DFT results

Crystal	Symmetry	System	Theory	Result
CuCdNp2O8	Cmmm	-	r2SCAN	m_e* 2.80 m_0
AcGaHfO5	C2/c	-	r2SCAN shifted to the HSE06 gap	n(589 nm) at 17° from the a axis 1.92; refractive index n for 589 nm light polarised at 39° to the c axis 1.95; refractive index along the b axis at 589 nm 1.96
Ta7Ru6B8	P6/m	99Ru Mössbauer spectrum	r2SCAN	Ru IS vs. Ru metal -0.16 mm/s; eQV_zz(Ru) 0.62 mm/s; EFG tensor eigenvalue V_zz for Ru 8.05 ×10²¹ V/m²; electric field gradient asymmetry η at the ruthenium nucleus 0.92
Ir4Ag2B3	Amm2	-	r2SCAN	second-order elastic constant C44 61.4 GPa; second-order elastic constant C55 60.6 GPa; second-order elastic constant C66 74.1 GPa